Computed values

bare monoclinic ZrO2(-111), surface O atom (bonded to 2 Zr, and to Ti of the adsorbate; level with the adsorbate-free surface's top heavy atom; one of 2 alike) beside the adsorbed product of the step TiCl3* → TiCl2* + Cl* (earlier: TiCl4 dissociates at its bond to Cl), coverage 0.75 per nm²; HSE06 ΔSCF on r2SCAN+rVV10 geometries (remark: its lab check passed, but had no case like this; the product may have lower forms); O 1s core ionization energy (relative to the vacuum level of the surface with no adsorbate, calibrated using one experimental peak) 535.94 eV; binding energy offset of the oxygen 1s photoemission peak from the substrate's own peak 0.76 eV
surface reaction HCHO_ads → HCO_ads + H_ads on Ir(111) with 7.8 × 10¹⁴ cm⁻² of preadsorbed CO, 1.03 nm² cell; RPBE//rev-vdW-DF2 (remark: not checked against measurements; the layer rearranges into a higher form than its reference, and a lower one may exist); reaction energy with each species adsorbed separately -0.52 eV
CaF2 [Fm-3m], Na on Ca's site next to a vacancy of F, in its lowest form at each charge; DFT-r2SCAN (remark: the supercell may bias an open shell's anisotropy; not checked against measurements); elastic dipole P at charge -1, Fermi level at the valence band maximum, with P_ij = P δ_ij (positive for expansion of the host) 2.7 eV
a-SiO2 surface, OH coverage 4.1 nm⁻², reaction O-H* + O-Ni(iPr-amd)* → (O)2Ni* + HiPr-amd (later ligand exchange; following O-H* + Ni(iPr-amd)2 → O-Ni(iPr-amd)* + HiPr-amd; the grafted Ni is bonded to one O of the surface; iPr-amd = N,N'-diisopropylacetamidinato), 1.45 nm² cell; ωB97M-V//r2SCAN+rVV10 (remark: r2SCAN+rVV10 missed its lab check on barriers; may be largely strain; one patch of a glass that a learned potential made); E_act 0.19 eV; activation energy of the reverse reaction starting from the adsorbed products 0.73 eV; overall energy barrier including desorption (largest rise from any state to a later one) 2.67 eV
surface obtained by adsorbing 9.9 HBr per nm² on bare a-Al2O3, removal of one surface atom as AlBr3(g), 1.11 nm² cell; r2SCAN+rVV10 (remark: not checked against measurements; a rebuilt layer, which a real surface needn't reach; an upper bound; one patch of a glass that a learned potential made); lowest removal energy found among the sites, with any ligands supplied by the surface 1.77 eV
α-quartz GeO2, aluminum incorporated on the germanium sublattice adjacent to aluminum incorporated on the germanium sublattice, charge -1, spin 1/2, about C1 symmetry, nucleus: O with 1 Ge at 1.70 Å and 1 Al at 1.72 Å, 2.88 Å from the atom with the most spin; r2SCAN on HSE06 geometries (remark: in a test radical the isotropic part was over 25% off the all-electron value); isotropic hyperfine parameter a for ¹⁷O -3.02 MHz; ¹⁷O anisotropic hfi parameter (A∥ − a)/2 -7.59 MHz
amorphous In-Ga oxide (In:Ga = 3:1), In atom (with a share of the trapped electrons; neighbours O at 2.08, 2.18 and 2.24 Å; nearest metal In at 2.97 Å; 1.56 Å from the defect) at an O vacancy (charge 0; the missing O was bonded to 3 In; nearest metals In at 1.6 Å, In at 2.2 Å, In at 2.6 Å, In at 2.8 Å and Ga at 3.0 Å); r2SCAN ΔSCF (remark: not checked against measurements; a learned potential made the glass); ΔBE(In 3d) relative to the In mean in the defect-free film -0.07 eV
bare, distorted (100) surface of cubic TaN, F atom (bonded to W) of intact adsorbed WF6, coverage 0.65 per nm²; PBEsol ΔSCF on r2SCAN+rVV10 geometries (remark: its lab check passed, but had no case like this; the thin slab distorts; the surface is metastable, as it has a lower form; a lower magnetic state wasn't used; the slab is probably too thin, so it may be 0.4 eV off; a bond of the surface opens); E_B(F 1s) (E_F = 0, calibrated to one experimental line) 683.57 eV
clean Co(0001), C atom (bonded to 3 H and C; one of 3 alike) of intact adsorbed NEt3, coverage 1.19 per nm²; RPBE ΔSCF on r2SCAN+rVV10 geometries (remark: its lab check passed, but had no case like this; the hole is probably overscreened in this small cell); E_B(C 1s) (E_F = 0, calibrated to one experimental line) 284.75 eV
HfB2 [P6/mmm], titanium diffusion by exchange with a vacancy, on Hf's site, paired with a vacancy of Hf, rich limits set by the pure elements or spontaneous vacancies, ignoring other compounds; RPBE on r2SCAN geometries (remark: the same calculation in r2SCAN missed its lab check; may not be converged with the cell's size; diffusion in real samples may be far faster); Q with thermal equilibrium vacancies (Hf-rich limit) 10.35 eV; Q with thermal equilibrium vacancies (B-rich limit) 7.42 eV
rhombohedral LaAlO3 [R-3c], hydrogen in an interstitial position, net spin 1 μB at charge 0 and 0 μB at charge -1; r2SCAN + one-dimensional multiphonon theory with HSE06 coupling (remark: one charge is never the lowest (negative U); one vibration describes it poorly; such values missed their lab check badly, and real capture can be far faster); direct non-radiative multiphonon capture cross-section for electrons at 300 K, defect initially in charge state 0 1.4e-14 cm²
H2O + Hf(OH)3(NH2) reaction yielding NH3 + Hf(OH)4 in water, undissociated molecules at 1 mol/L in pure water, no explicit solvent; ωB97M-V/SMD//B3LYP-D4 (remark: checked against only a few measurements); reaction Gibbs energy Δ_rG at 25 °C -71.0 kJ/mol; E_el(products) − E_el(reactants) -62.8 kJ/mol
Si(100)-(2×1), with one NH2 and one H on each dimer, and every NH2 on the same side of the row, etch step (*Si)2(*SiH)Si(NH2) + HF(g) → (*Si)(*SiH)SiF(NH2) + *SiH (HF breaking the Si-Si back bond), 1.18 nm² cell; r2SCAN+rVV10; zero-point energy correction to the barrier relative to the adsorbed reactant -0.17 eV; transition-state ZPVE relative to that of the separated reactants -0.07 eV; vibrational zero-point correction to ΔE_ads of the unreacted molecule 0.1 eV; ZPE correction to the reaction energy (separated reactants → product) 0.03 eV
Bi_4 on clean NiAl(110), lowest form found, unreacted with the surface; RPBE (remark: the same calculation in r2SCAN+rVV10 missed its lab check); average adatom–adatom binding energy per atom of the cluster, isolated-adatom reference (positive = attractive) 0.15 eV; energy cost of splitting off one atom as an isolated adatom 0.31 eV; cluster binding energy per atom with respect to atoms in vacuum (> 0 if bound) 2.87 eV; E_2 + E_2 − E_N (adsorbed clusters, N the total number of atoms) 0.22 eV
interstitial In near the interface of amorphous HfO2 on amorphous In3GaZn2O8, 0.7 Å into the amorphous In3GaZn2O8 from interface 1, bonded to 5 O at charge +3, bonded to 1 Hf + 3 O + 1 Zn at charge +1; DFT-r2SCAN (remark: one site in one model; shallow levels aren't counted); charge state stable throughout the band gap of amorphous In3GaZn2O8 3 e
wet-etch step in which HCl in water breaks the Al-N bond of the AlN cluster model Al(OH)F(H2O)-NHAl(OH)2(H2O), 3 further explicit waters, etchant at 1 mol/L, its parts already together, a path on which the metal first binds the new group; PBE0-D3(BJ)/SMD//B3LYP-D4 (remark: this method missed its lab check; the metal has fewer neighbors than in many solids, so may react far more easily than its film; the metal may hold too few waters; ωB97M-V's barriers on metals are below measured ones; forms with a further bridge, which can be much lower, were left out); overall free-energy barrier ΔG‡ (25 °C, largest climb from the reactants or any earlier minimum) 84.4 kJ/mol; per-bond log10 TST rate (rate in s⁻¹) for 1 M preassociated etchant at T = 25 °C -2.0
amorphous In-Ga-Zn oxide (In:Ga:Zn = 1:3:6), O atom (bonded to 2 Ga and 1 Zn at 1.83 to 1.99 Å), defect-free, quenched sample 7; HSE06 on r2SCAN geometries (remark: such values missed their lab check; a learned potential made the glass); ¹⁷O NMR quadrupolar coupling parameter C_Q 5.54 MHz
zinc blende AlAs [F-43m], hydrogen in an interstitial position adjacent to carbon incorporated on the arsenic sublattice, charge 0; DFT-r2SCAN; avg. Bader charge (3 Al sites, 2.2 Å from defect center) 2.07 e; Q_Al (Bader, single atom at r = 2.7 Å from the defect centre) 1.92 e; avg. Bader charge (7 As sites, 3.9 Å from defect center) -1.98 e; avg. Bader charge (3 As sites, 4.2 Å from defect center) -1.99 e
a-InGaZnO (In:Ga:Zn = 2:1:1), O vacancy (charge +1); HSE06 on r2SCAN geometries (remark: not checked against measurements; a learned potential made the glass; such forms are almost never the stable ones; some sites may ionize in a larger cell); site-averaged root-mean-square width of the overall ESR hyperfine envelope from In, Ga and H nuclei (25 sites) 231.7 mT; narrowest overall EPR linewidth (standard deviation) from In, Ga and H hyperfine interactions across 25 sites 61.9 mT; SD of the complete ESR hyperfine pattern from In, Ga and H (maximum of 25 sites) 443.8 mT; 1σ scatter over 25 sites in the square root of the second central moment of the full ESR spectrum from In, Ga and H hyperfine splittings 125.8 mT
SiHMe3 adsorbed on hydroxylated wurtzite ZnO(10-10), with 3.0 terminal OH, 3.0 bridging OH and 3.0 H2O per nm², coverage 0.75 per nm², intact; rev-vdW-DF2//r2SCAN+rVV10 (remark: not checked against measurements); electronic adsorption energy ΔE_ads, exothermic negative -0.41 eV
gaseous GeCl2(CH2CH3)2; ωB97X-D3(BJ); μ_tot 3.15 D
diamond-cubic Ge [Fd-3m], vacancy of Ge next to interstitial H, at the measured lattice, charge 0, spin 1/2, about Cs symmetry, nucleus: Ge with 4 Ge at 2.45 Å, 4.14 Å from the atom with the most spin; DD-PBE0 on HSE06 geometries (remark: probably depends on the cell's size; sensitive to the k-mesh; rough, as it's sensitive to the k-mesh; the isotropic part lacks core polarization); ⁷³Ge Fermi contact hyperfine interaction -5.48 MHz; ⁷³Ge dipolar hyperfine constant T (A∥ = a_iso + 2T) -1.85 MHz
solid Fe(C7H7O2)2 (C7H7O2 has SMILES COC([O-])=C1C=CC=C1), molecular crystal, space group C2/c, 4 formula units per primitive cell; rev-vdW-DF2; ρ_calc 1.653 g/cm^3; lattice parameter along the unique axis 5.903 angstrom
Ti5Si3 [P63/mcm], boron interstitial migration, in the slowest direction, within the (001) plane; r2SCAN + harmonic transition-state theory (remark: not checked against measurements); log₁₀[D(100 °C)/(m² s⁻¹)] -49.2; log₁₀[D(400 °C)/(m² s⁻¹)] -29.4; log₁₀[D(800 °C)/(m² s⁻¹)] -20.3; diffusion activation energy Q (from the slope of the Arrhenius plot at 400 °C) 3.28 eV; base-10 logarithm of the Arrhenius prefactor for diffusion in m²/s at 400 °C -4.8
combined attack of HF and H3O⁺ on a Si(GeH3)2(OH)-GeH3 cluster representing SiGe with Si–Ge bond rupture in aqueous medium, 3 further explicit waters, etchant at 1 mol/L, its parts already together, associative path; LC-ωPBE-D3(BJ)/SMD//B3LYP-D4 (remark: this method missed its lab check; ωB97M-V's barriers for Ge and SiGe are far above those from measured etch rates); overall free-energy barrier ΔG‡ (25 °C, largest climb from the reactants or any earlier minimum) 127.2 kJ/mol; per-bond log10 TST rate (rate in s⁻¹) for 1 M preassociated etchant at T = 25 °C -9.5
GaAlSb2 [P-4m2], rhodium incorporated on the aluminum sublattice, an ordered alloy; r2SCAN+rVV10 with HSE06 band edges (remark: a lower state may be missing); most positive stable charge state 1 e
a-InGaZnO (In:Ga:Zn = 4:1:1), O atom (neighbours Ga at 1.83 Å (which has 4 O), In at 2.06 Å (5 O), In at 2.11 Å (5 O); 2.66 Å from the defect) at an O vacancy (charge +2; the missing O was bonded to 2 In and 1 Ga; nearest metals In at 2.3 Å, Ga at 2.6 Å, In at 2.8 Å, Zn at 3.0 Å and In at 3.8 Å); r2SCAN with a full core hole (remark: such values missed their lab check; a learned potential made the glass); O K-edge XAS onset shift vs. the same atom in the defect-free structure -0.14 eV; O K-edge XAS spectral centroid relative to that of the same atom in the absence of the defect -0.18 eV
amorphous-phase Hf2Si2O5N2, reaction Hf-O + NH3 → Hf-NH2 + H-O of one molecule with one Hf-O bond, at one 1.96 Å bond picked for a low product, with the attacked Hf bonded to 6 O, and the leaving O to 2 Hf at an angle of 147° to the bond; PBE0-D3(BJ) on r2SCAN+rVV10 geometries (remark: not checked against measurements; a learned potential made the glass; other bonds change too; the search is unsure in glasses with a metal); reactant complex energy with respect to the isolated molecule and the empty glass -1.45 eV
S in place of one Ti atom 1.0 Å below the Si-terminated C49-TiSi2(021) surface, axes a < c < b, S relaxes off the site; rev-vdW-DF2 (remark: this method missed its lab check on pure metals; the real surface would probably be partly covered by its own adatoms; metastable, as the impurity lies lower away from the site; reference state: metastable, as a structure with a displaced host atom lies lower); E_seg (vs. equivalent site 4.5 Å deep, negative when this site is preferred) -1.87 eV
zinc blende ZnS, phosphorus incorporated on the sulfur sublattice, charge +3; DFT-r2SCAN; avg. Bader charge (2 S sites, 3.7 Å from defect center) -0.92 e; Q_S (Bader, single atom at r = 3.8 Å from the defect centre) -0.93 e; Q_Zn (Bader, single atom at r = 3.9 Å from the defect centre) 0.95 e; Q_S (Bader, single atom at r = 3.9 Å from the defect centre) -0.93 e; Q_S (Bader, single atom at r = 4.0 Å from the defect centre) -0.91 e; avg. Bader charge (2 Zn sites, 4.1 Å from defect center) 0.94 e
wurtzite AlN [P63mc], B on Al's site next to B on Al's site, charge +1, spin 1/2, about C1 symmetry, nucleus: N with 4 Al at 1.87 to 1.90 Å, 2.92 Å from the atom with the most spin; PBEsol on HSE06 geometries; isotropic hyperfine parameter A_iso of ¹⁴N 1.25 MHz; ¹⁴N dipolar HFCC A_dip (A∥ = A_iso + 2A_dip) 1.96 MHz; ¹⁴N quadrupole coupling constant e²qQ/h 0.12 MHz; Voronoi spin population of the atom 0.035 electrons
amorphous Ga-Zn oxide (Ga:Zn = 2:1), Zn atom (bonded to 4 O; 3.60 Å from the defect) at an O vacancy holding two H (charge 0; as two H on metals; the missing O was bonded to 2 Ga and 2 Zn; nearest metals Ga at 2.2 Å, Ga at 2.4 Å, Zn at 2.5 Å, Zn at 2.6 Å and Ga at 3.6 Å); DFT-r2SCAN (remark: not checked against measurements; a learned potential made the glass; with the core hole its sign may differ); initial-state ΔBE(Zn 1s) vs. the Zn mean in the defect-free film -0.20 eV; initial-state Zn 1s core-level shift (CLS) from the same atom's binding energy in the pristine structure 0.00 eV